First-principles data

We ran HSE03 on Sn4V4Zr3Hf [Amm2] (remark: doubtful: the cell and its end members may not have kept one structure) and found that its energy relative to the composition-weighted average of HfVSn and ZrVSn in their I4/mmm forms is -1.606 meV/atom.